According to r²SCAN with semicore states, an O atom (bonded to 2 In and 1 Ga at 1.80 to 2.22 Å) in amorphous indium-gallium oxide (1:2 In:Ga) (defect-free quenched configuration #3) (remark: such values missed their lab check; a learned potential made the glass; the sign means little, as η is near 1) has a ¹⁷O quadrupole coupling constant (C_Q) of 3.91 MHz.
At the r²SCAN with semicore states level, an O atom (bonded to 1 Ga and 2 Zn at 1.80 to 1.94 Å) in amorphous gallium-zinc oxide (2:1 Ga:Zn) (defect-free quenched configuration #6) (remark: such values missed their lab check; a learned potential made the glass) shows a ¹⁷O quadrupole coupling constant (C_Q) of 5.83 MHz.
At the HSE06 on r²SCAN geometries level, an O atom (bonded to 2 Ga and 1 Zn; 3.41 Å from the defect) at interstitial H (charge +1; as a hydroxyl; nearest metals Zn at 2.4 Å, Ga at 2.4 Å, Zn at 2.5 Å, Zn at 2.7 Å and Ga at 2.9 Å) in amorphous gallium-zinc oxide (1:2 Ga:Zn) (remark: such values missed their lab check; a learned potential made the glass) shows a ¹⁷O quadrupole coupling constant (C_Q) of 5.80 MHz.
According to LAK on r²SCAN geometries, an O atom (bonded to 3 In and 1 Zn; 3.36 Å from the defect) at interstitial H (charge +1; as a hydroxyl; nearest metals In at 2.5 Å, In at 2.6 Å, In at 2.7 Å, In at 2.8 Å and Zn at 2.9 Å) in amorphous In-Zn oxide (In:Zn = 5:1) (remark: such values missed their lab check; a learned potential made the glass) has a ¹⁷O quadrupole coupling constant (C_Q) of 3.61 MHz.
According to LAK on r²SCAN geometries, an O atom (bonded to 4 Zn at 1.97 to 2.04 Å) in amorphous indium-zinc oxide (1:5 In:Zn) (defect-free quenched configuration #6) (remark: such values missed their lab check; a learned potential made the glass) has a ¹⁷O quadrupole coupling constant (C_Q) of 2.64 MHz.
At the HSE06 on r²SCAN geometries level, an O atom (bonded to 1 In, 1 Ga and 1 Zn; 3.29 Å from the defect) at an O vacancy (charge 0; the missing O was bonded to 2 In and 1 Zn; nearest metals In at 1.8 Å, Zn at 2.0 Å, In at 2.1 Å, In at 3.5 Å and Ga at 3.5 Å) in amorphous mixed oxide of indium, gallium and zinc in the atomic proportions 4:2:3 (remark: such values missed their lab check; a learned potential made the glass; the sign means little, as η is near 1) shows a ¹⁷O quadrupole coupling constant (C_Q) of 4.43 MHz.
According to HSE06 on r²SCAN geometries, an O atom (bonded to 1 In, 1 Ga and 2 Zn; 3.85 Å from the defect) at interstitial H (charge -1; as a hydroxyl; nearest metals Zn at 2.3 Å, Zn at 2.5 Å, Ga at 2.6 Å, Ga at 2.6 Å and Zn at 2.7 Å) in amorphous mixed oxide of indium, gallium and zinc in the atomic proportions 1:3:6 (remark: such values missed their lab check; a learned potential made the glass; it may ionize in a larger cell; metals trap two of the electrons, and in HSE06 such forms are almost never as stable as charge +1) has a ¹⁷O quadrupole coupling constant (C_Q) of 2.74 MHz.
According to LAK on r²SCAN geometries, an O atom (bonded to 1 In and 2 Ga; 3.44 Å from the defect) at an O vacancy holding one H (charge -1; as H on metal; the missing O was bonded to 1 In and 2 Ga; nearest metals Ga at 1.6 Å, Ga at 2.0 Å, In at 2.2 Å, Ga at 3.3 Å and Ga at 3.3 Å) in amorphous indium-gallium oxide (1:5 In:Ga) (remark: such values missed their lab check; a learned potential made the glass; metals trap two of the electrons, and in HSE06 such forms are almost never as stable as charge +1) has a ¹⁷O quadrupole coupling constant (C_Q) of 5.14 MHz.
According to LAK on r²SCAN geometries, an O atom (bonded to 2 In and 2 Zn at 1.95 to 2.20 Å) in amorphous indium-zinc oxide (2:1 In:Zn) (defect-free quenched configuration #5) (remark: such values missed their lab check; a learned potential made the glass) has a ¹⁷O quadrupole coupling constant (C_Q) of -2.00 MHz.
According to HSE06 on r²SCAN geometries, an O atom (bonded to 1 In and 3 Zn; 3.52 Å from the defect) at an O vacancy with one H 3.5 Å away (charge -1; as H on metal; the missing O was bonded to 1 In and 3 Zn; the metals nearest to the vacant site are Zn at 1.5 Å, Zn at 2.0 Å, Zn at 2.1 Å, In at 2.1 Å and In at 3.5 Å) in amorphous In-Zn oxide (In:Zn = 1:3) (remark: such values missed their lab check; a learned potential made the glass; it may ionize in a larger cell; metals trap two of the electrons, and in HSE06 such forms are almost never as stable as charge +1) has a ¹⁷O quadrupole coupling constant (C_Q) of -1.38 MHz.
At the HSE06 on r²SCAN geometries level, an O atom (of a hydroxyl; neighbours Ga at 2.12 Å (which has 5 O), In at 2.19 Å (6 O), In at 2.29 Å (6 O); H at 0.986 Å; 0.99 Å from the defect) at interstitial H (charge +1; as a hydroxyl; nearest metals Ga at 2.7 Å, Ga at 2.7 Å, In at 2.8 Å, In at 2.8 Å and In at 3.0 Å) in amorphous mixed oxide of indium, gallium and zinc in the atomic proportions 4:1:1 (remark: such values missed their lab check; a learned potential made the glass) shows a ¹⁷O quadrupole coupling constant (C_Q) of -5.07 MHz and an EFG asymmetry parameter η of 0.27.
According to LAK on r²SCAN geometries, an O atom (bonded to 2 In and 2 Zn at 1.97 to 2.27 Å) in amorphous mixed oxide of indium, gallium and zinc in the atomic proportions 5:1:3 (defect-free quenched configuration #6) (remark: such values missed their lab check; a learned potential made the glass) has a ¹⁷O quadrupole coupling constant (C_Q) of 1.99 MHz.
At the r2SCAN level, an O atom (bonded to 3 In and 1 Ga; 3.00 Å from the defect) at interstitial H (charge -1; as a hydroxyl; nearest metals In at 2.6 Å, In at 2.6 Å, In at 2.7 Å, In at 2.7 Å and In at 3.1 Å) in amorphous In-Ga oxide (In:Ga = 3:1) (remark: such values missed their lab check; a learned potential made the glass; metals trap two of the electrons, and in HSE06 such forms are almost never as stable as charge +1; includes a lasting rearrangement of the glass) shows a ¹⁷O quadrupole coupling constant (C_Q) of -2.67 MHz and an EFG asymmetry parameter η of 0.59.
At the r2SCAN level, an O atom (bonded to 2 Ga and 1 Zn; 3.86 Å from the defect) at interstitial H (charge -1; as H on metal; nearest metals Zn at 1.6 Å, Ga at 1.7 Å, Ga at 3.0 Å, Ga at 3.1 Å and Ga at 3.6 Å) in amorphous gallium-zinc oxide (5:1 Ga:Zn) (remark: such values missed their lab check; a learned potential made the glass; usually not the lowest form at this charge) shows a ¹⁷O quadrupole coupling constant (C_Q) of 4.05 MHz and an EFG asymmetry parameter η of 0.45.
According to r²SCAN with semicore states, an O atom (bonded to 1 In and 2 Ga at 1.82 to 2.10 Å) in amorphous mixed oxide of indium, gallium and zinc in the atomic proportions 1:2:1 (defect-free quenched configuration #6) (remark: such values missed their lab check; a learned potential made the glass) has a ¹⁷O quadrupole coupling constant (C_Q) of 5.60 MHz.
According to r2SCAN, an O atom (bonded to 1 In and 2 Ga; 3.36 Å from the defect) at interstitial H (charge +1; as a hydroxyl; nearest metals Ga at 2.5 Å, In at 2.6 Å, In at 2.9 Å, Ga at 3.1 Å and Ga at 3.2 Å) in amorphous indium-gallium oxide (1:1 In:Ga) (remark: such values missed their lab check; a learned potential made the glass) has a ¹⁷O quadrupole coupling constant (C_Q) of 4.38 MHz and an EFG asymmetry parameter η of 0.22.